With MACE-MPA-0 (machine-learned potential), we obtain for Pd2La8Se2S3O [#12] a K0 of 67 GPa.
With WC, we obtain for a neutral vacant Se site (site 3 of 3) in Ag2SrSiSSe3 [#1] (32 atoms per supercell) a calculated widest DOS gap near the Fermi level EF of 0.888 eV and a calculated energy separation between the highest filled and lowest empty states of 0.888 eV.
Calculations on a (0001)-oriented surface of NiGeO3 [#148] (film 4.5 angstroms in thickness) with HSE06 yield a surface energy per unit area of 0.8 J/m².
Calculations on a neutral Ca interstitial in CaCuSn [P31m] (27-atom cell, from the pure elements) with HSE06 (remark: doubtful: it includes the strain energy of another functional's geometry) yield an E_form of 2.7 eV.
With HISS+SOC, we obtain for the (100) surface of LiBaGaP2 [C2/m] (10.8 Å film) an ionization energy of 3.9 eV.
Calculations on CsRbCuAuCl6 [I-4m2] with GGA-PBEsol (remark: doubtful: the gap is so narrow that the bands may be inverted) yield an electron effective mass of 0.19 mₑ.
With GGA-PBEsol, we obtain for a neutral O interstitial defect in In2PtSc [#12] (32 atoms per supercell) a density of electronic states g(E) within roughly 0.4 eV on either side of the Fermi level of 0.460 states/eV per atom.
With LDA, we obtain for a (10-10) film of YbAuSb (about 8 Å thick, with Ag for the outermost Au) a density of electronic states g(E) within roughly 0.2 eV on either side of the Fermi level of 0.202 states/eV per atom.
Calculations on a (0 0 1)-oriented surface of ErNaCl4 [#13] (film 6.8 angstroms in thickness) with HSE06 yield a magnetic moment of 0.5 μ_B/atom.
With r²SCAN, we obtain for a (100) film of LaPdSb2 (about 9 Å thick, with Bi for the outermost Sb) a density of electronic states g(E) within roughly 0.2 eV on either side of the Fermi level of 0.606 states/eV per atom.
Calculations on Sn2FeSr3O9 [#164] with HISS yield a magnetic moment of 0.3 μ_B/atom.
Calculations on a (1 0 0)-oriented surface of Ga2In3As3Sb2 [#44] (film 6.5 angstroms in thickness) with HSE06 yield a calculated direct band gap of 0.890 eV.
With r²SCAN, we obtain for Ti2Mo5 [R-3m] an E_f of -0.1 eV/atom.
With HISS, we obtain for Ir substituting for V (4-fold site) in β-V2O5 [P21/m] (1 in 8) a calculated widest DOS gap near the Fermi level EF of 2.120 eV, a calculated energy separation between the highest filled and lowest empty states of 2.120 eV, a cell spin magnetic moment of 2 Bohr magnetons and a maximum site-projected spin moment of 0.893 Bohr magnetons. In the lab, undoped V2O5 (Pmmn) shows a band gap of 2.1 eV.
Calculations on Sb replacing As in Zn2Si2P3As [#5] (site fraction 1/4) with GGA-PBEsol yield a calculated widest DOS gap near the Fermi level EF of 0.998 eV and a calculated energy separation between the highest filled and lowest empty states of 0.998 eV.
With OFR2, we obtain for neutral Cu on the Pd site in Cu4PdNb [#216] (24-atom supercell, referenced to the pure elements) (remark: doubtful: it includes the strain energy of another functional's geometry) an E_form of 1.2 eV.
Calculations on CaMo2O6 [C2/m] with PET-OMat-S (machine-learned potential) (remark: doubtful: it relaxed to a cell whose proportions differ from the given one's by over 8%) yield an elastic-constant Debye temperature TD of 377.6 K.
Calculations on a neutral vacant N site in InLa2SrN [#123] (30 atoms per supercell) with r²SCAN+D3(BJ)-ATM yield a density of electronic states g(E) within roughly 0.4 eV on either side of the Fermi level of 0.553 states/eV per atom.
With PET-OMAD-S (machine-learned potential), we obtain for a (0 0 1)-oriented surface of SnHf2 [#139] (film 19.2 angstroms in thickness) a surface energy per unit area of 2.4 J/m².
With r²SCAN, we obtain for a (0 0 1)-oriented surface of NiTaGe [#62] (film 10.7 angstroms in thickness) a mean nearest-neighbour (NN) spacing of 2.450 Å, a height difference between the highest and lowest nuclei in the film of 9.555 Å and a minimum interatomic distance of 2.340 Å.
With PBEsol+DMFT, we obtain for a neutral vacant Mn site in MnTa2Se4 [#2] (28 atoms per supercell) a long-time d-shell moment in the paramagnet (maximum over sites) of 4.088 Bohr magnetons and a largest instantaneous d-shell magnetic moment of 4.168 Bohr magnetons.
Calculations on a (1 0 0)-oriented surface of Zr3SiN [#63] (film 5.1 angstroms in thickness) with GGA-PBEsol yield a density of electronic states g(E) within roughly 0.2 eV on either side of the Fermi level of 0.779 states/eV per atom.
Calculations on PtMnS2O8 [#12] with HSEsol yield a magnetic moment of 0.6 μ_B/atom.
With r²SCAN, we obtain for Cu replacing Co in SnCoAc2O6 [#12] (site fraction 1/4) (remark: not the ground state) a lattice constant a of 10.04 Å, a b lattice parameter of 5.694 Å, a cell parameter along the c axis of 5.780 Å, a mean distance between the dopant and its 6 nearest neighbours of 2.105 Å and a change in average atomic volume of 0.155 %.